DFT results

monoclinic hafnia (P2<sub>1</sub>/c, No. 14), Cr on the Hf site, defect charge +1, electron spin 1/2, point symmetry ~C1 by r²SCAN on HSE06 geometries → net spin on all the Cr atoms 1.15 electrons, net spin on all the Hf atoms 0.02 electrons, net spin on all the O atoms -0.17 electrons
InGaZnO4 (P2/m), Cr on Ga's site, Ga and Zn ordered in rows, charge 0, spin 3/2, about Cs symmetry by r²SCAN on HSE06 geometries → net spin on all the Cr atoms 2.77 electrons, net spin on all the Ga atoms 0.03 electrons, net spin on all the In atoms 0.01 electrons, net spin on all the O atoms 0.18 electrons, net spin on all the Zn atoms 0.01 electrons